Calculated properties

C16 RhZr$_{2}$(101) slab, 8.4 Å film
functional: PBEsol
surface energy: 1.94 J/m^2